[r2SCAN+rVV10 with HSE06 band edges] tetragonal Al2SbAs [P-4m2], P replacing Sb (P_Sb), ordered compound, μi set to the pure elements (remark: not checked against measurements): formation energy with Fermi level in mid gap = -0.91 eV, most stable charge with Fermi level in mid gap = 0.00 e
[rev-vdW-DF2 with HSE06 band edges] Al8SbAs7 [F-43m], S on Sb's site, an ordered alloy, with the pure elements as reservoirs (remark: not checked against measurements): formation energy with Fermi level in mid gap = -1.88 eV, most stable charge with Fermi level in mid gap = 1 e
[rev-vdW-DF2 with HSE06 band edges] monoclinic Al7BN8 [Cm], Co replacing B (Co_B), ordered compound, μi set to the pure elements (remark: not checked against measurements): formation energy with Fermi level in mid gap = 2.17 eV, most stable charge with Fermi level in mid gap = -1 e
[rev-vdW-DF2 with HSE06 band edges] triclinic Ge4Se3S [P-1], W interstitial (W_i), ordered compound, μi set to the pure elements (remark: a lower state may be missing; not checked against measurements): formation energy with Fermi level in mid gap = 3.25 eV, most stable charge with Fermi level in mid gap = 0.00 e
[r2SCAN with HSE06 band edges] monoclinic Al7ScN8 [Cm], Bi replacing Sc (Bi_Sc), ordered compound, μi set to the pure elements (remark: not checked against measurements): formation energy with Fermi level in mid gap = 7.47 eV, most stable charge with Fermi level in mid gap = 1 e
[rev-vdW-DF2 with HSE06 band edges] paratellurite (tellurium(IV) oxide), Li replacing Te (Li_Te), μi = μi(pure element) for every species (remark: not checked against measurements): formation energy with Fermi level in mid gap = -0.63 eV, most stable charge with Fermi level in mid gap = -3 e
[DFT-HSE06] cubic Al3GaP4 [P-43m], Sc replacing Al (Sc_Al), ordered compound, μi set to the pure elements (remark: a hybrid suits this metal reservoir poorly; not checked against measurements): formation energy with Fermi level in mid gap = -0.23 eV, most stable charge with Fermi level in mid gap = 0.00 e, formation energy with Fermi level at valence band top (charge 0) = -0.23 eV
[r2SCAN+rVV10 with HSE06 band edges] 3R-MoS2 [R3m], Ir on Mo's site, in the growth that favours it most, with chemical potentials relative to the elements of -0.39 eV for Ir and -1.77 eV for Mo (remark: not checked against measurements): formation energy with Fermi level in mid gap = 2.99 eV
[rev-vdW-DF2 with HSE06 band edges] cubic Zn7MgSe8 [F-43m], Au replacing Zn (Au_Zn), ordered alloy, 4-fold Se-coordinated 4b site, mean host bond length 2.47 Å, pure-element chemical potentials (remark: not checked against measurements): formation energy with Fermi level in mid gap = 2.34 eV, most stable charge with Fermi level in mid gap = -1 e
[DFT-HSE06] cubic AlGa7As8 [F-43m], Si interstitial (Si_i), ordered compound, μi set to the pure elements (remark: a lower state may be missing; not checked against measurements): formation energy with Fermi level in mid gap = 3.94 eV, most stable charge with Fermi level in mid gap = 2 e, formation energy with Fermi level at valence band top (charge +2) = 2.45 eV, formation energy with Fermi level at valence band top (charge 0) = 4.27 eV
[r2SCAN with HSE06 band edges] rhombohedral barium metatitanate [R3m], Mg replacing Ti (Mg_Ti), μi = μi(pure element) for every species (remark: not checked against measurements): formation energy with Fermi level in mid gap = 3.75 eV, most stable charge with Fermi level in mid gap = -2 e
[rev-vdW-DF2 with HSE06 band edges] stibnite (diantimony trisulfide), Pd interstitial (Pd_i), μi = μi(pure element) for every species (remark: a lower state may be missing; not checked against measurements): formation energy with Fermi level in mid gap = 0.38 eV, most stable charge with Fermi level in mid gap = 0.00 e